Calculated properties

According to LAK on r2SCAN+rVV10 geometries, hexagonal 2H-MoTe2 (P63/mmc) with Te sites 2.08% occupied by Br (5.4×10²⁰ dopants/cm³) (bulk layered crystal, periodic array of neutral dopants, at the undoped r2SCAN+rVV10 lattice, site symmetry m, no spin-orbit coupling) (remark: not checked against measurements; another form is close in energy, and other methods may prefer it) has a separation of the K conduction valley above the conduction band edge in the pristine host of 0.172 eV, a change upon doping in the energy offset of the K conduction valley from the CBM of -0.010 eV, a depth of the K valence valley below the VBM, undoped host of 0.025 eV and a change upon doping in how far the K valence valley lies below the VBM of -0.013 eV.